Computed values

| Formula | Symmetry | Case | Functional | Remark | Result | experiment |
|---|---|---|---|---|---|---|
| CdPtAs2 | R3m | on the lattice of MgPtAs2 | PW91 | - | electronic density of states near the Fermi level (within about 0.2 eV) 0.599 states/eV per atom; mean Fermi velocity ⟨vF⟩ 5.476 10⁵ m/s | - |
| AlPS4 | I222 | +2.4% biaxial strain in the (001) plane, other dimensions held | HSE06 | - | calculated minimum direct band gap 3.788 eV | - |
| rutile ZnF2 | P42/mnm | +1.6% biaxial strain in the (001) plane | PBE | - | cell parameter a 4.880 Å; unit-cell parameter c 3.141 Å; D_calc 4.590 g/cc; average nearest-neighbor distance ⟨dNN⟩ 2.068 Å; shortest F–neighbor distance in the first coordination shell 2.068 Å; d_max from F to its first coordination shell 2.105 Å | unstrained ZnF2 (rutile, P42/mnm): a = 4.7, c = 3.13 Å; unstrained ZnF2 (tetragonal, P42/mnm): density 4.95 g/cm³ |
| SnReS4 | P2/m | - | rev-vdW-DF2 | - | formation energy -0.40 eV per atom | - |
| AsMg2RbSe | No. 119 | -0.5% biaxial strain parallel to (001) | PBEsol | without LO-TO splitting | highest-frequency Γ mode without LO–TO splitting 320 cm⁻¹ | - |
| Co2Mn2N | No. 123 | - | r2SCAN | doubtful: it includes the strain energy of another functional's geometry | formation energy -0.12 eV per atom | - |
| MgReTaZn | No. 216 | - | PBE | - | atomic volume 16.3 Å³ per atom | - |
| TlSe-type In0.5Ga0.5Se | No. 140 | +0.75% biaxial strain parallel to (110) | HSE06 | - | calculated energy gap 0.29 eV | - |
| theta-Al2Cu | - | at 3 gigapascals | LDA | - | electronic density of states near the Fermi level (within about 0.2 eV) 0.332 states/eV per atom | - |
| HfNi2Si2 | No. 139 | -0.8% biaxial strain parallel to (001) | PBE | - | cell parameter a 3.722 Å; unit-cell parameter c 9.771 Å; D_calc 8.636 g/cc; average nearest-neighbor distance ⟨dNN⟩ 2.386 Å; shortest Si–neighbor distance in the first coordination shell 2.265 Å; d_max from Si to its first coordination shell 2.305 Å | - |
| GeIr2Pt2Si3 | No. 6 | same cell size and shape as Pt2Ni2GeSi3 | PBE | - | average nearest-neighbor distance ⟨dNN⟩ 2.397 Å; mean Ir-site bond distance (CN = 10) 2.607 Å | - |
| CdHgSTe | No. 160 | - | PBE | - | formation energy -0.29 eV per atom | - |